First-principles data

At the r²SCAN-D4/SMD//B3LYP-D4 level, the aqueous cleavage of the Si-Si bond of Si(SiH3)2(OH)-SiH3 (a cluster model of silicon) by water (1 further explicit water, in pure water, direct path with no adduct) (remark: this method missed its lab check) shows a G_rel of the reactant complex (RC) at 25 °C, with the infinitely separated reactants set to zero of 8.2 kJ/mol, a Gibbs energy of the transition state relative to the separated reactants (Si-O forms, Si-Si breaks and H transfer, 25 °C) of 126.5 kJ/mol and a ΔG of the product complex vs. separated reactants (25 °C) of -63.5 kJ/mol.

At the ωB97M-V/SMD//B3LYP-D4 level, the aqueous cleavage of the Si-O bond of Si(OH)3-OAl(OH)3⁻ (a cluster model of a silicate of Al) by H3PO4 (plus 3 explicit H2O, etchant conc. 1 M, proceeding associatively) (remark: this method missed its lab check; includes the metal's uptake of water; the metal may hold too few waters; forms with a further bridge, which can be much lower, were left out) shows a G_rel of the reactant complex (RC) at 25 °C, with the infinitely separated reactants set to zero of -18.3 kJ/mol, a free energy of the Si–O bond-forming transition state TS1 relative to the isolated reactants at 25 °C of 50.6 kJ/mol, a relative free energy ΔG of the adduct IM1 at 25 °C (separated reactants taken as zero) of 38.2 kJ/mol, a free energy of the hydrogen-transfer transition state TS2 with respect to the isolated reactants at 25 °C of 48.4 kJ/mol, a free energy of intermediate 2 (an adduct) with respect to the isolated reactants at 25 °C of 41.6 kJ/mol and a free energy at 25 °C of the third activated complex (cleavage of the Si-O bond) with the separated reactants taken as zero of 53.3 kJ/mol.

At the ωB97M-V/C-PCM//B3LYP-D4 level, OH⁻-induced Si–O bond scission in Si(CH3)2(OH)–OSiH3 (low-k OSG cluster model) in aqueous solution (plus 3 explicit H2O, etchant conc. 1 M, proceeding associatively) (remark: this method missed its lab check) shows a G_rel of the reactant complex (RC) at 25 °C, with the infinitely separated reactants set to zero of -4.3 kJ/mol, a free energy of the Si–O bond-forming transition state TS1 relative to the isolated reactants at 25 °C of 57.2 kJ/mol, a ΔGIM relative to the sum of the isolated reactants (adduct intermediate, T = 25 °C) of 43.9 kJ/mol, a relative free energy of TS2 at 25 °C (Si-O cleavage, separated reactants taken as zero) of 51.0 kJ/mol and a ΔG of the product complex vs. separated reactants (25 °C) of -7.9 kJ/mol.

According to PBE0-D3(BJ)/SMD//B3LYP-D4, the scission of the Si-N bond of Si(OH)3-N(SiH3)2 (a Si3N4 model cluster) by HF2⁻ in aqueous solution (plus 3 explicit H2O, etchant conc. 1 M, proceeding associatively) (remark: this method missed its lab check) has a G_rel of the reactant complex (RC) at 25 °C, with the infinitely separated reactants set to zero of 6.5 kJ/mol, a free energy of the Si–F bond-forming transition state TS1 relative to the isolated reactants at 25 °C of 57.4 kJ/mol, a relative free energy ΔG of the adduct IM1 at 25 °C (separated reactants taken as zero) of 33.3 kJ/mol, a free energy of the hydrogen-transfer transition state TS2 with respect to the isolated reactants at 25 °C of 65.4 kJ/mol, a free energy of intermediate 2 (an adduct) with respect to the isolated reactants at 25 °C of 28.5 kJ/mol and a free energy at 25 °C of the third activated complex (cleavage of the Si-N bond) with the separated reactants taken as zero of 31.5 kJ/mol.

At the ωB97M-V/SMD//B3LYP-D4 level, Cl⁻ attack on a Zr(OH)3-OZr(OH)3 cluster representing ZrO2 with Zr–O bond rupture in aqueous medium (3 extra explicit H2O, [etchant] = 1 M, incoming ligand coordinates to the metal first) (remark: this method missed its lab check; includes the metal's uptake of water; the metal may hold too few waters; forms with a further bridge, which can be much lower, were left out) shows a G_rel of the reactant complex (RC) at 25 °C, with the infinitely separated reactants set to zero of -64.7 kJ/mol, a free energy of the Zr–Cl bond-forming transition state TS1 relative to the isolated reactants at 25 °C of -42.9 kJ/mol, a Gibbs free energy of the intermediate (bond intact, new non-water ligand on the metal) relative to the separated reactants at 25 °C of -76.7 kJ/mol, a relative free energy of TS2 at 25 °C (Zr-O cleavage, separated reactants taken as zero) of -22.7 kJ/mol and a ΔG of the product complex vs. separated reactants (25 °C) of -29.6 kJ/mol.

According to r²SCAN-D4/SMD//B3LYP-D4, Si–Si bond cleavage by aqueous HF2⁻ at the (100)-like SiHF-Si edge site of the H-terminated Si10 cage cluster (plus 3 explicit H2O, etchant conc. 1 M, proceeding associatively) (remark: this method missed its lab check) has a G_rel of the reactant complex (RC) at 25 °C, with the infinitely separated reactants set to zero of 20.7 kJ/mol, a ΔGIM relative to the sum of the isolated reactants (adduct intermediate, T = 25 °C) of 14.8 kJ/mol, a Gibbs energy of the second transition state relative to the separated reactants (Si-F forms, Si-Si breaks and 2 H transfers, 25 °C) of 60.3 kJ/mol and a ΔG of the product complex vs. separated reactants (25 °C) of -81.2 kJ/mol.

According to LC-ωPBE-D3(BJ)/SMD//B3LYP-D4, the aqueous cleavage of the Si-H bond of Si(AsH2)(SiH3)(OH)-H (a cluster model of silicon with arsenic) by HF (plus 3 explicit H2O, etchant conc. 1 M, proceeding associatively) (remark: this method missed its lab check) has a G_rel of the reactant complex (RC) at 25 °C, with the infinitely separated reactants set to zero of 17.8 kJ/mol, a ΔG at 25 °C from the separated reactants to the first transition state (Si–F bond formation with hydrogen transfer) of 58.7 kJ/mol, a ΔGIM relative to the sum of the isolated reactants (adduct intermediate, T = 25 °C) of 51.0 kJ/mol, a Gibbs energy change from the separated reactants to transition state 2 (Si–H bond scission accompanied by hydrogen transfer) at 25 °C of 68.2 kJ/mol and a ΔG of the product complex vs. separated reactants (25 °C) of -65.8 kJ/mol.

At the r²SCAN-D4/SMD//B3LYP-D4 level, aqueous Ge–O hydrolysis (cluster: Ge(OH)3-OGe(OH)3, model for: GeO2, reagent: H2O, assisting species: NH3) (plus 3 explicit H2O, etchant conc. 1 M, proceeding associatively) (remark: this method missed its lab check) shows a G_rel of the reactant complex (RC) at 25 °C, with the infinitely separated reactants set to zero of -9.2 kJ/mol, a ΔG at 25 °C from the separated reactants to the first transition state (Ge–O bond formation with hydrogen transfer) of 0.9 kJ/mol, a ΔGIM relative to the sum of the isolated reactants (adduct intermediate, T = 25 °C) of -9.9 kJ/mol, a relative free energy of TS2 at 25 °C (Ge-O cleavage, separated reactants taken as zero) of 18.2 kJ/mol and a ΔG of the product complex vs. separated reactants (25 °C) of 0.8 kJ/mol.

At the ωB97M-V/SMD//B3LYP-D4 level, aqueous Ge–Si hydrolysis (cluster: GeH2(SiH3)-SiH3, model for: SiGe, reagent: H2O, assisting species: NH3) (extra explicit H2O: 3, etchant: 1 mol/L, pathway: direct, no adduct) (remark: this method missed its lab check) shows a G_rel of the reactant complex (RC) at 25 °C, with the infinitely separated reactants set to zero of 28.0 kJ/mol, an intermediate free energy referenced to the free reactants (bond broken, entering group bonded to the centre, 25 °C) of 142.8 kJ/mol, a free energy of the hydrogen-transfer transition state TS2 with respect to the isolated reactants at 25 °C of 154.4 kJ/mol and a ΔG of the product complex vs. separated reactants (25 °C) of 34.4 kJ/mol.

According to LC-ωPBE-D3(BJ)/SMD//B3LYP-D4, water attack on the SiN_x model cluster Si(NH2)F2-NH2 in the aqueous phase with rupture of the Si–N bond (associative reaction in pure water with 3 more waters included explicitly) (remark: this method missed its lab check) has a G_rel of the reactant complex (RC) at 25 °C, with the infinitely separated reactants set to zero of 22.9 kJ/mol, a relative free energy ΔG of the adduct IM1 at 25 °C (separated reactants taken as zero) of 32.7 kJ/mol, a free energy of intermediate 2 (an adduct) with respect to the isolated reactants at 25 °C of 38.8 kJ/mol, an Int3 adduct free energy vs. free reactants (25 °C) of -33.5 kJ/mol, a Gibbs free energy of the fourth transition state (Si-N bond cleavage) relative to the separated reactants at 25 °C of -6.1 kJ/mol and a ΔG of the product complex vs. separated reactants (25 °C) of -74.7 kJ/mol.

According to PBE0-D3(BJ)/SMD//B3LYP-D4, the aqueous cleavage of the B-N bond of B(OH)2-NHB(NH2)2 (a cluster model of boron nitride) by water (associative reaction in pure water with 3 more waters included explicitly) (remark: this method missed its lab check) has a G_rel of the reactant complex (RC) at 25 °C, with the infinitely separated reactants set to zero of 17.0 kJ/mol, a relative free energy ΔG of the adduct IM1 at 25 °C (separated reactants taken as zero) of 58.2 kJ/mol, a Gibbs energy ΔG at 25 °C of transition state 2 (3 hydrogen transfers) referenced to infinitely separated reactants of 77.6 kJ/mol, a free energy of intermediate 2 (an adduct) with respect to the isolated reactants at 25 °C of 11.0 kJ/mol, a free energy at 25 °C of the third activated complex (cleavage of the B-N bond) with the separated reactants taken as zero of 22.8 kJ/mol and a ΔG of the product complex vs. separated reactants (25 °C) of -11.5 kJ/mol.

At the DLPNO-CCSD(T)/CBS//B3LYP-D4 plus ωB97M-V/SMD solvation level, the reaction of Si(OH)3-OH with NH3 in water that breaks the Si-O bond (plus 3 explicit H2O, etchant conc. 1 M, proceeding associatively) (remark: this method missed its lab check) shows a G_rel of the reactant complex (RC) at 25 °C, with the infinitely separated reactants set to zero of 15.0 kJ/mol, a free energy of the Si–N bond-forming transition state TS1 relative to the isolated reactants at 25 °C of 58.1 kJ/mol, a relative free energy ΔG of the adduct IM1 at 25 °C (separated reactants taken as zero) of 43.4 kJ/mol, a free energy of intermediate 2 (an adduct) with respect to the isolated reactants at 25 °C of 118.8 kJ/mol and a ΔG of the product complex vs. separated reactants (25 °C) of 45.7 kJ/mol.

According to ωB97M-V/SMD//B3LYP-D4, the aqueous oxidation of the Si-Si bond of Si(SiH3)2(OH)-SiH3 (a cluster model of silicon) by H2O2 with F⁻ (3 further explicit waters, etchant at 1 mol/L, its parts already together, multistep oxidation) (remark: this method missed its lab check) has a G_rel of the reactant complex (RC) at 25 °C, with the infinitely separated reactants set to zero of 6.1 kJ/mol, a ΔG at 25 °C from the separated reactants to the first transition state (Si–O bond formation with hydrogen transfer) of 67.5 kJ/mol, a G_rel (intermediate, scissile bond intact, 25 °C, zero at separated reactants) of 64.0 kJ/mol, a free energy of the second transition state (Si–O bond forming, Si–Si and O–O bonds breaking, hydrogen transfer) with respect to the isolated reactants at 25 °C of 78.0 kJ/mol and a ΔG of the product complex vs. separated reactants (25 °C) of -502.6 kJ/mol.

At the DLPNO-CCSD(T)/CBS//B3LYP-D4 plus ωB97M-V/SMD solvation level, the aqueous cleavage of the Si-N bond of Si(NH2)2-NH in the ring Si(NH2)2NH(SiH2NH) (a cluster model of silicon nitride) by OH⁻ (3 further explicit waters, etchant at 1 mol/L, associative path) (remark: this method missed its lab check) shows a G_rel of the reactant complex (RC) at 25 °C, with the infinitely separated reactants set to zero of 33.3 kJ/mol, a ΔG at 25 °C from the separated reactants to the first transition state (Si–O bond formation with hydrogen transfer) of 60.0 kJ/mol, a ΔGIM relative to the sum of the isolated reactants (adduct intermediate, T = 25 °C) of 9.3 kJ/mol, a relative Gibbs energy of TS2 (Si-N cleavage and H transfer, 25 °C, separated reactants = 0) of 16.2 kJ/mol and a ΔG of the product complex vs. separated reactants (25 °C) of -86.2 kJ/mol.

According to ωB97M-V/C-PCM//B3LYP-D4, the aqueous oxidation of the Ge-H bond of GeH(GeH3)2-H (a cluster model of germanium) by HOCl (3 further explicit waters, etchant at 1 mol/L, one-step oxidation) (remark: this method missed its lab check) has a G_rel of the reactant complex (RC) at 25 °C, with the infinitely separated reactants set to zero of 46.3 kJ/mol, a Gibbs energy of the transition state relative to the separated reactants (Ge-O forms, H-O forms, Ge-H breaks and O-Cl breaks, 25 °C) of 139.3 kJ/mol and a ΔG of the product complex vs. separated reactants (25 °C) of -293.9 kJ/mol.

According to r²SCAN-D4/SMD//B3LYP-D4, HF-mediated In–N bond scission in the InN model cluster In(OH)F(H2O)-NHIn(OH)2(H2O) in water (3 extra explicit H2O, [etchant] = 1 M, incoming ligand coordinates to the metal first) (remark: this method missed its lab check; includes the metal's uptake of water; the metal may hold too few waters; forms with a further bridge, which can be much lower, were left out) has a G_rel of the reactant complex (RC) at 25 °C, with the infinitely separated reactants set to zero of -66.9 kJ/mol, a ΔG‡ of the first step (concerted In–F formation and In–O cleavage) measured from the separated reactants at 25 °C of -31.0 kJ/mol, a Gibbs free energy of the intermediate (bond intact, new non-water ligand on the metal) relative to the separated reactants at 25 °C of -73.5 kJ/mol, a relative Gibbs energy of TS2 (In-N cleavage and H transfer, 25 °C, separated reactants = 0) of -21.2 kJ/mol and a ΔG of the product complex vs. separated reactants (25 °C) of -78.2 kJ/mol.

At the PBE0-D3(BJ)/SMD//B3LYP-D4 level, the breaking of the Zr-O bond in a cluster model of ZrO2, ZrF3-OZr(OH)3, by aqueous H2O2 along a pathway that preserves the latter's O-O bond (3 extra explicit H2O, [etchant] = 1 M, incoming ligand coordinates to the metal first) (remark: this method missed its lab check; includes the metal's uptake of water; the metal may hold too few waters; forms with a further bridge, which can be much lower, were left out) shows a G_rel of the reactant complex (RC) at 25 °C, with the infinitely separated reactants set to zero of -52.6 kJ/mol, a free energy of the Zr–O bond-forming transition state TS1 relative to the isolated reactants at 25 °C of -20.3 kJ/mol, a Gibbs free energy of the first intermediate (bond intact, new non-water ligand on the metal) relative to the separated reactants at 25 °C of -45.1 kJ/mol, a free energy of the hydrogen-transfer transition state TS2 with respect to the isolated reactants at 25 °C of -45.1 kJ/mol, a ΔG(separated reactants → Int2) at 25 °C, with the bond still intact and a new ligand other than water on the metal of -78.6 kJ/mol and a free energy of intermediate 3 with respect to the isolated reactants at 25 °C (bond not yet cleaved, metal bearing a new group other than water) of -81.7 kJ/mol.

According to PBE0-D3(BJ)/SMD//B3LYP-D4, the aqueous cleavage of the Ge-Ge bond of Ge(GeH3)(OH)2-GeH3 (a cluster model of germanium) by HF (3 further explicit waters, etchant at 1 mol/L, associative path) (remark: this method missed its lab check) has a G_rel of the reactant complex (RC) at 25 °C, with the infinitely separated reactants set to zero of 7.4 kJ/mol, a relative free energy ΔG of the adduct IM1 at 25 °C (separated reactants taken as zero) of 56.4 kJ/mol, a Gibbs free energy ΔG at 25 °C of the second transition state, in which the Ge–Ge bond breaks, referenced to infinitely separated reactants of 127.1 kJ/mol, a ΔG(IM2) relative to isolated reactants (bond cleaved, new group on central atom, T = 25 °C) of 121.0 kJ/mol, a ΔG‡ of TS3 (step with 2 H transfers) with respect to the separated reactants at 25 °C of 124.1 kJ/mol and a ΔG of the product complex vs. separated reactants (25 °C) of 9.8 kJ/mol.

At the r²SCAN-D4/SMD//B3LYP-D4 level, the wet-etch step in which aqueous HF2⁻ cleaves SiHF2-H at the Si-H bond (plus 3 explicit H2O, etchant conc. 1 M, proceeding associatively) (remark: this method missed its lab check) shows a G_rel of the reactant complex (RC) at 25 °C, with the infinitely separated reactants set to zero of 28.2 kJ/mol, a relative free energy ΔG of the adduct IM1 at 25 °C (separated reactants taken as zero) of -11.0 kJ/mol, a free energy of intermediate 2 (an adduct) with respect to the isolated reactants at 25 °C of 13.6 kJ/mol, a Gibbs energy of the third transition state relative to the separated reactants (Si-H breaks and H transfer, 25 °C) of 10.3 kJ/mol and a ΔG of the product complex vs. separated reactants (25 °C) of -122.5 kJ/mol.

At the LC-ωPBE-D3(BJ)/SMD//B3LYP-D4 level, Si-N bond scission by aqueous H3PO4 in Si(NH2)2(OH)-NH2 (a model cluster for Si3N4) (plus 3 explicit H2O, etchant conc. 1 M, proceeding associatively) (remark: this method missed its lab check) shows a G_rel of the reactant complex (RC) at 25 °C, with the infinitely separated reactants set to zero of -16.4 kJ/mol, a ΔG at 25 °C from the separated reactants to the first transition state (Si–O bond formation with hydrogen transfer) of 1.6 kJ/mol, a relative free energy ΔG of the adduct IM1 at 25 °C (separated reactants taken as zero) of -80.6 kJ/mol, a free energy of intermediate 2 (an adduct) with respect to the isolated reactants at 25 °C of -81.0 kJ/mol, a relative free energy of TS2 at 25 °C (Si-N cleavage, separated reactants taken as zero) of -32.6 kJ/mol and a ΔG of the product complex vs. separated reactants (25 °C) of -81.5 kJ/mol.

At the ωB97M-V/SMD//B3LYP-D4 level, the aqueous cleavage of the Si-N bond of Si(NH2)2-NH in the ring Si(NH2)2NH(SiH2NH)2 (a cluster model of silicon nitride) by HF with H3O⁺ (3 additional explicit water molecules, 1 M preassociated etchant, associative pathway) (remark: this method missed its lab check) shows a G_rel of the reactant complex (RC) at 25 °C, with the infinitely separated reactants set to zero of -28.0 kJ/mol, a free energy of the Si–F bond-forming transition state TS1 relative to the isolated reactants at 25 °C of -18.2 kJ/mol, a relative free energy ΔG of the adduct IM1 at 25 °C (separated reactants taken as zero) of -86.4 kJ/mol, a ΔG of TS2 vs. separated reactants (Si–O formation, 25 °C) of -71.2 kJ/mol, a free energy of intermediate 2 (an adduct) with respect to the isolated reactants at 25 °C of -86.8 kJ/mol and a ΔG‡ of TS3 (step with 2 H transfers) with respect to the separated reactants at 25 °C of -62.4 kJ/mol.

At the r²SCAN-D4/SMD//B3LYP-D4 level, the oxidation of the Ge–Ge bond in the Ge model cluster GeH2(GeH3)-GeH3 by aqueous Cl2 (one-step oxidation pathway at c_etchant = 1 M, model with 3 additional explicit H₂O) (remark: this method missed its lab check) shows a G_rel of the reactant complex (RC) at 25 °C, with the infinitely separated reactants set to zero of 30.2 kJ/mol, a Gibbs energy of the transition state relative to the separated reactants (2 Ge-Cl bonds form, Ge-Ge breaks and Cl-Cl breaks, 25 °C) of 61.8 kJ/mol and a ΔG of the product complex vs. separated reactants (25 °C) of -253.9 kJ/mol.

At the ωB97M-V/C-PCM//B3LYP-D4 level, the reaction Si(OH)2F-OH + HF + H3O⁺ (Si–O cleavage, aq) (3 additional explicit water molecules, 1 M preassociated etchant, associative pathway) (remark: this method missed its lab check) shows a G_rel of the reactant complex (RC) at 25 °C, with the infinitely separated reactants set to zero of 23.4 kJ/mol, a ΔG at 25 °C from the separated reactants to the first transition state (Si–F bond formation with hydrogen transfer) of 54.8 kJ/mol, a relative free energy ΔG of the adduct IM1 at 25 °C (separated reactants taken as zero) of 45.3 kJ/mol, a free energy of intermediate 2 (an adduct) with respect to the isolated reactants at 25 °C of 14.1 kJ/mol, a free energy at 25 °C of the third activated complex (cleavage of the Si-O bond) with the separated reactants taken as zero of 15.9 kJ/mol and a ΔG of the product complex vs. separated reactants (25 °C) of 2.8 kJ/mol.

At the PBE0-D3(BJ)/SMD//B3LYP-D4 level, the scission of the Si-N bond of Si(NH2)3-NHSiF3 (a Si3N4 model cluster) by HF2⁻ in aqueous solution (plus 3 explicit H2O, etchant conc. 1 M, proceeding associatively) (remark: this method missed its lab check) shows a G_rel of the reactant complex (RC) at 25 °C, with the infinitely separated reactants set to zero of 17.7 kJ/mol, a free energy of the Si–F bond-forming transition state TS1 relative to the isolated reactants at 25 °C of 47.1 kJ/mol, a relative free energy ΔG of the adduct IM1 at 25 °C (separated reactants taken as zero) of -26.7 kJ/mol, a Gibbs energy ΔG at 25 °C of transition state 2 (2 hydrogen transfers) referenced to infinitely separated reactants of 37.9 kJ/mol, a free energy of intermediate 2 (an adduct) with respect to the isolated reactants at 25 °C of 42.8 kJ/mol and a ΔG of the product complex vs. separated reactants (25 °C) of -4.2 kJ/mol.

According to ωB97M-V/SMD//B3LYP-D4, the aqueous cleavage of the Zn-O bond of Zn(OH)(H2O)2-OZn(OH)(H2O)2 (a cluster model of an oxide of In, Ga, Zn or Sn, such as IGZO or ITO) by Cl⁻ (3 extra explicit H2O, [etchant] = 1 M, incoming ligand coordinates to the metal first) (remark: this method missed its lab check; includes the metal's uptake of water; the metal may hold too few waters; forms with a further bridge, which can be much lower, were left out) has a G_rel of the reactant complex (RC) at 25 °C, with the infinitely separated reactants set to zero of -4.0 kJ/mol, a free energy of the Zn–Cl bond-forming transition state TS1 relative to the isolated reactants at 25 °C of 5.7 kJ/mol, a Gibbs free energy of the intermediate (bond intact, new non-water ligand on the metal) relative to the separated reactants at 25 °C of -26.7 kJ/mol, a relative Gibbs energy of TS2 (Zn-O cleavage and H transfer, 25 °C, separated reactants = 0) of 10.0 kJ/mol and a ΔG of the product complex vs. separated reactants (25 °C) of -14.8 kJ/mol.

According to r²SCAN-D4/SMD//B3LYP-D4, the splitting of the Ge-Ge bond by HF under aqueous conditions in the Ge(OH)3-GeH3 cluster representing germanium (plus 3 explicit H2O, etchant conc. 1 M, proceeding associatively) (remark: this method missed its lab check) has a G_rel of the reactant complex (RC) at 25 °C, with the infinitely separated reactants set to zero of 15.4 kJ/mol, a relative free energy ΔG of the adduct IM1 at 25 °C (separated reactants taken as zero) of 37.5 kJ/mol, a ΔG(IM2) relative to isolated reactants (bond cleaved, new group on central atom, T = 25 °C) of 143.1 kJ/mol and a ΔG of the product complex vs. separated reactants (25 °C) of 19.5 kJ/mol.

According to DLPNO-CCSD(T)/CBS//B3LYP-D4 plus ωB97M-V/SMD solvation, the aqueous cleavage of the B-O bond of B(OH)F-OSi(OH)3 (a cluster model of borosilicate glass) by OH⁻ (3 further explicit waters, etchant at 1 mol/L, associative path) (remark: this method missed its lab check) has a G_rel of the reactant complex (RC) at 25 °C, with the infinitely separated reactants set to zero of -31.5 kJ/mol, a ΔG at 25 °C from the separated reactants to the first transition state (B–O bond formation with hydrogen transfer) of -10.3 kJ/mol, a ΔGIM relative to the sum of the isolated reactants (adduct intermediate, T = 25 °C) of -68.9 kJ/mol, a relative free energy of TS2 at 25 °C (B-O cleavage, separated reactants taken as zero) of -1.7 kJ/mol and a ΔG of the product complex vs. separated reactants (25 °C) of -58.3 kJ/mol.

At the r²SCAN-D4/SMD//B3LYP-D4 level, Sn-O bond breaking (Sn-oxo resist model cluster: Sn(OH)3-OSn(OH)2CH3, reagent: HF, solvent: water) (3 extra explicit H2O, [etchant] = 1 M, incoming ligand coordinates to the metal first) (remark: this method missed its lab check; includes the metal's uptake of water; the metal may hold too few waters; forms with a further bridge, which can be much lower, were left out) shows a G_rel of the reactant complex (RC) at 25 °C, with the infinitely separated reactants set to zero of -31.0 kJ/mol, a free energy of the Sn–F bond-forming transition state TS1 relative to the isolated reactants at 25 °C of -14.2 kJ/mol, a Gibbs free energy of the first intermediate (bond intact, new non-water ligand on the metal) relative to the separated reactants at 25 °C of -76.8 kJ/mol, a free energy of the hydrogen-transfer transition state TS2 with respect to the isolated reactants at 25 °C of -50.5 kJ/mol, a ΔG(separated reactants → Int2) at 25 °C, with the bond still intact and a new ligand other than water on the metal of -84.7 kJ/mol and a ΔG of the product complex vs. separated reactants (25 °C) of -45.8 kJ/mol.

At the PBE0-D3(BJ)/SMD//B3LYP-D4 level, the silicon nitride wet-etch step in which water, aided by H3PO4, cleaves the Si-N bond of the model cluster Si(NH2)3-NHSiF3 in aqueous solution (plus 3 explicit H2O, etchant conc. 1 M, proceeding associatively) (remark: this method missed its lab check) shows a G_rel of the reactant complex (RC) at 25 °C, with the infinitely separated reactants set to zero of -9.1 kJ/mol, a free energy of the Si–O bond-forming transition state TS1 relative to the isolated reactants at 25 °C of 12.1 kJ/mol, a relative free energy ΔG of the adduct IM1 at 25 °C (separated reactants taken as zero) of -12.9 kJ/mol, a free energy of intermediate 2 (an adduct) with respect to the isolated reactants at 25 °C of -13.3 kJ/mol, an Int3 adduct free energy vs. free reactants (25 °C) of -51.6 kJ/mol and a ΔG(separated reactants → adduct Int4) at 25 °C of -5.1 kJ/mol.

According to LC-ωPBE-D3(BJ)/SMD//B3LYP-D4, the aqueous cleavage of the Ge-O bond of GeH2(GeH3)-OH (a cluster model of germanium) by HF with H3O⁺ (3 additional explicit water molecules, 1 M preassociated etchant, associative pathway) (remark: this method missed its lab check) has a G_rel of the reactant complex (RC) at 25 °C, with the infinitely separated reactants set to zero of 16.5 kJ/mol, a ΔGIM relative to the sum of the isolated reactants (adduct intermediate, T = 25 °C) of 9.5 kJ/mol and a ΔG of the product complex vs. separated reactants (25 °C) of 0.7 kJ/mol.

According to ωB97M-V/C-PCM//B3LYP-D4, Ge–O bond cleavage in Ge(OH)3-OGe(OH)3 (a cluster model of GeO2) by aqueous NH2OH attacking through its O atom (plus 3 explicit H2O, etchant conc. 1 M, proceeding associatively) (remark: this method missed its lab check) has a G_rel of the reactant complex (RC) at 25 °C, with the infinitely separated reactants set to zero of 17.7 kJ/mol, a free energy of the Ge–O bond-forming transition state TS1 relative to the isolated reactants at 25 °C of 29.1 kJ/mol, a relative free energy ΔG of the adduct IM1 at 25 °C (separated reactants taken as zero) of 5.8 kJ/mol, a free energy of the hydrogen-transfer transition state TS2 with respect to the isolated reactants at 25 °C of 54.9 kJ/mol, a free energy of intermediate 2 (an adduct) with respect to the isolated reactants at 25 °C of 37.0 kJ/mol and a free energy at 25 °C of the third activated complex (cleavage of the Ge-O bond) with the separated reactants taken as zero of 49.8 kJ/mol.

According to DLPNO-CCSD(T)/CBS//B3LYP-D4 plus ωB97M-V/SMD solvation, the oxidation of the Ge–H bond in GeH3-H by H2O2 in aqueous solution (one-step oxidation pathway at c_etchant = 1 M, model with 3 additional explicit H₂O) (remark: this method missed its lab check) has a G_rel of the reactant complex (RC) at 25 °C, with the infinitely separated reactants set to zero of 27.8 kJ/mol, a G(TS) − G(separated reactants) at 25 °C for the step that forms Ge–O and H–O, breaks Ge–H and O–O and transfers 4 H of 139.3 kJ/mol and a ΔG of the product complex vs. separated reactants (25 °C) of -347.8 kJ/mol.